First-principles data

* TiCo2Al [#123]: PBE a-axis lattice constant 2.946 Å, cell parameter along the c axis 5.769 Å, calculated density 6.393 g/cc, mean nearest-neighbour (NN) spacing 2.532 Å, d_min(Al–first shell) 2.536 Å, maximum first-shell Al–neighbour separation r_max 2.536 Å
* Ag2FBr [#166]: PBE a-axis lattice constant 4.025 Å, cell parameter along the c axis 16.66 Å, calculated density 6.703 g/cc, mean nearest-neighbour (NN) spacing 2.642 Å